Formula  Symmetry  System  Method  Remark  Result
CsAcSeTe  R3m  -2.4% strain along the [0001] axis, no transverse cell relaxation  HSE06  without LO-TO splitting  highest zone-center phonon frequency 131 cm⁻¹
MgZrAuAg  F$\bar{4}$3m  -  HSE06  -  elastic constant C44 59.91 GPa; Poisson's ratio (Hill average) 0.337; longitudinal speed of sound in a polycrystal 4.214 km/s; transverse speed of sound in a polycrystal 2.091 km/s; elastic Debye temperature 262.8 K
In6N2P3As  P3m1  -  PBEsol  -  volume 22.3 Å³ per atom
CsRb2K2H5  C2/m  -  LDA  -  mean electron effective mass 0.46 electron masses
CdInNO  Pmc2$_1$  -  r2SCAN  -  calculated band gap 0.00 eV
RbLiPtF$_6$  P312  -  SevenNet-0 (machine-learned potential)  -  elastic constant C44 11.77 GPa; Poisson's ratio (Hill average) 0.317; longitudinal speed of sound in a polycrystal 3.051 km/s; transverse speed of sound in a polycrystal 1.579 km/s; elastic Debye temperature 204.5 K
AlGeTe$_3$  P$\bar{3}$1m  -  LDA  -  mean electron effective mass 0.36 electron masses
bcc SF$_6$  -  -  DD-RSH-CAM  -  calculated band gap 15.71 eV
Nb3MoCN2  Imm2  -  MS-B86bl  -  density of states within about 0.2 eV of the Fermi level 0.371 states/eV per atom
Cd2SeTe  Pmmn  -  LDA  doubtful: it includes the strain energy of another functional's geometry  formation energy -0.29 eV per atom
BeH2  I-42d  -3.6% uniaxial strain along [100], other dimensions held  RS-DDH  -  calculated smallest direct gap 8.084 eV
ZnZrO$_3$  Pnma  -  PBEsol  -  volume 11.3 Å³ per atom
Nb$_3$NiMo$_4$  P4/mmm  -  PBEsol  without LO-TO splitting  highest zone-center phonon frequency 254 cm⁻¹
ordered Ga$_{0.25}$Al$_{0.75}$As$_{0.5}$Sb$_{0.5}$  P3m1  applied [0001]–[11$\bar{2}$0] shear of +2.25%  r2SCAN  -  energy relative to the unstrained cell 1.216 meV/atom; shear stress 0.664 GPa
TiWNiAl  F-43m  -  PET-OMat-S (machine-learned potential)  without LO-TO splitting  highest zone-center phonon frequency 299 cm⁻¹
TaNi  P4/nmm  +1.5% biaxial strain in the (001) plane, other dimensions held  EAM (force field)  without LO-TO splitting  highest zone-center phonon frequency 217 cm⁻¹
CdAl$_2$S$_4$  R$\bar{3}$m  -  rVV10  -  formation energy -1.03 eV per atom
V$_5$Pt$_3$  P$\bar{4}$m2  -  PET-MAD-S 1.6 (machine-learned potential)  without LO-TO splitting  highest zone-center phonon frequency 313 cm⁻¹
ordered Ba$_{0.75}$Sr$_{0.25}$O  Pm$\bar{3}$m  applied [110]–[001] shear of +1.5%  HSE06  -  calculated smallest direct gap 3.451 eV
ordered CuGaS$_{0.5}$Te$_{1.5}$  C2  -  PBEsol  -  hole mass (harmonic mean over directions) 0.179 m_e; shear modulus (Hill average) 28.72 GPa; Young's modulus (Hill average) 74.67 GPa; Poisson's ratio (Hill average) 0.300; longitudinal speed of sound in a polycrystal 4.163 km/s
ordered CsK$_{0.5}$Rb$_{0.5}$AuP  Pm  -  PBEsol  -  transverse speed of sound in a polycrystal 1.119 km/s; elastic Debye temperature 118.8 K
K2PbHfTe4  P2/m  -  HSE06  -  calculated band gap 0.91 eV
Ga5N2P2As  R3m  -  AM05  -  volume 17.3 Å³ per atom
AgCuZnSiS4  I-4  -  SOGGA11  -  lowest optical phonon at the zone centre (negative if imaginary) 18.67 cm⁻¹